Computed values

Formula	Symmetry	System	Functional	Remark	Result
otherwise Cl-covered Ge(001)-2×1	-	reaction GeCl2(g) → GeCl2* (addition to dangling bonds; the Ge atom bridges the two sites) at the two atoms of one dimer (bare Ge and bare Ge), 2.56 nm² cell	r2SCAN+rVV10	one of the step's bonds has already formed	ΔZPE_ads before reaction 0.03 eV
single Ru adatom on monolayer WS2 under 3% of biaxial tension	-	-	transition-state theory on HSE06//r2SCAN+rVV10 with r2SCAN+rVV10's prefactor	the same calculation in r2SCAN+rVV10 missed its lab check on barriers	per-path rate constant for hopping in the lowest-barrier direction at 25 °C 0.00019 s⁻¹; per-path rate constant for hopping in the lowest-barrier direction at 100 °C 0.39 s⁻¹; per-path rate constant for hopping in the lowest-barrier direction at 250 °C 2400 s⁻¹; per-path rate constant for hopping in the lowest-barrier direction at 400 °C 300000 s⁻¹
gas-phase ligand exchange W((CH3)3CN)2(N(CH3)2)2 + SiH2Cl2 → W((CH3)3CN)2(N(CH3)2)Cl + SiH2ClN(CH3)2	-	-	transition-state theory with Eckart tunneling on ωB97M-V//ωB97X-D3(BJ)	not checked against measurements; overstated, as the saddle lies below the reactants	base-10 logarithm of the limiting high-pressure rate constant k∞ in cm³ molecule⁻¹ s⁻¹ at 100 °C -18.5; base-10 logarithm of the limiting high-pressure rate constant k∞ in cm³ molecule⁻¹ s⁻¹ at 200 °C -18.3; base-10 logarithm of the limiting high-pressure rate constant k∞ in cm³ molecule⁻¹ s⁻¹ at 300 °C -18.1; base-10 logarithm of the limiting high-pressure rate constant k∞ in cm³ molecule⁻¹ s⁻¹ at 400 °C -17.9
dissociation of adsorbed Al(CH3)Cl2 into adsorbed AlCl2 and CH3 on the Al-terminated Ni2Al3(10-11) surface	-	-	harmonic transition-state theory on rev-vdW-DF2	this method missed its lab check on barriers	log10 of the forward rate coefficient in s⁻¹ at 200 °C 5.5; log10 of the forward rate coefficient in s⁻¹ at 300 °C 6.6; log10 of the forward rate coefficient in s⁻¹ at 400 °C 7.4; 300 °C reverse rate constant per site at unit coverages, log10(k/s⁻¹) 9.0; log10 γ at 300 °C, γ = reaction probability per gas-surface collision 0.0
substrate-free (010) film of beta-Ga2O3 (C2/m) made up of 10 cationic layers	-	hkl for a 12.2 × 3.0 × 5.8 Å cell, adsorbate-free, in-plane cell optimized, areas quoted as cleaved	r2SCAN+rVV10	not checked against measurements	mean interplanar spacing of cation planes 1 and 2 over both film surfaces, indexed from each surface inwards 1.755 angstrom; mean interplanar spacing of cation planes 2 and 3 over both film surfaces, indexed from each surface inwards 1.483 angstrom; mean interplanar spacing of cation planes 3 and 4 over both film surfaces, indexed from each surface inwards 1.563 angstrom; mean interplanar spacing of cation planes 4 and 5 over both film surfaces, indexed from each surface inwards 1.512 angstrom; mean interplanar spacing of cation planes 5 and 6 over both film surfaces, indexed from each surface inwards 1.545 angstrom
In-Zn-O in the amorphous phase (In:Zn at. ratio 1:5)	-	O atom (bonded to 1 In and 3 Zn; 3.20 Å from the defect) at an O vacancy holding two H (charge 0; as two H on metals; the missing O was bonded to 2 In and 2 Zn; nearest metals Zn at 1.9 Å, In at 2.2 Å, In at 2.5 Å, Zn at 2.7 Å and Zn at 3.6 Å)	LAK on r2SCAN geometries	such values missed their lab check; a learned potential made the glass; the sign means little, as η is near 1	¹⁷O quadrupole coupling C_Q (eQV_zz/h) -1.44 MHz
reaction [Co(NO3)(H2O)5]²⁺ + NO3⁻ ⇌ [Co(NO3)2(H2O)4]⁺ + H2O in aqueous solution	-	ligand, in any protonation state: nitrate	r2SCAN-D4/SMD//B3LYP-D4 with no outer waters	the same calculation in ωB97M-V/SMD missed its lab check; the method's mean absolute error on like measurements is 10.1 log units	log10 of the complex formation constant at 25 °C 5.6
N2 on a GaN(0001) slab with NH2 on three out of four top Ga atoms and NH3 on the others	-	molecular adsorbate, areal density 0.95 nm⁻²	HSE06-D3//r2SCAN+rVV10	not checked against measurements; the slab has an unscreened polarization field	energy of adsorption, negative when adsorption is favorable -0.11 eV
amorphous InGaZnO4 with a surface OH density of 6.9 nm⁻²	-	band of the rock of CH3 bonded to C (mixed with the rock of CH2 bonded to C and O; the 3rd highest in wavenumber of 3 such; 4 modes per cell) at the reacting site after the step O-H* + Si(OEt)4 → O-Si(OEt)3* + EtOH, 1.2 nm² per periodic cell	rev-vdW-DF2	such values missed their lab check in r2SCAN+rVV10; one small patch, and a learned potential made the glass; the product may have lower forms	ω_harm (intensity-weighted mean) 774 cm⁻¹
α-stannous oxide	#129	H_i–K_Sn, charge 0, atom: O with 3 Sn at 2.14 to 2.16 Å and 1 K at 2.60 Å, 2.6 Å from the defect	HSE06 ΔSCF on r2SCAN geometries	such values missed their lab check	ΔEB(O 1s) relative to the perfect crystal -0.39 eV
an extra B atom in amorphous Al60Ti40	-	in one cell, at the highest saddle of the easiest endless path, with nearby atoms Al 2.13, Al 2.18, Ti 2.23, Ti 2.46, Ti 2.55, Ti 2.58 Å away	r2SCAN meta-GGA	a learned potential made the glass	approximate partial volume of B 6.9 Å^3; ΔM_cell on adding B -0.27 Bohr magnetons; maximum atomic displacement in the host (occurring for Al) 1.49 angstrom
amorphous In-Ga-Zn oxide (In:Ga:Zn = 2:1:3)	-	O atom (bonded to 1 In and 3 Zn; 3.80 Å from the defect) at interstitial H (charge -1; as a hydroxyl; nearest metals Ga at 2.3 Å, Zn at 2.6 Å, Ga at 2.6 Å, In at 2.8 Å and In at 2.8 Å)	r2SCAN meta-GGA	not checked against measurements; a learned potential made the glass; metals trap two of the electrons, and in HSE06 such forms are almost never as stable as charge +1; includes a lasting rearrangement of the glass; without the cell's charged background, about 0.2 eV higher per unit of positive charge; with the core hole its sign may differ	initial-state contribution to the O 1s binding energy shift from the average over O atoms in the defect-free film -0.12 eV; defect-induced initial-state shift in the O 1s binding energy of the same atom -0.05 eV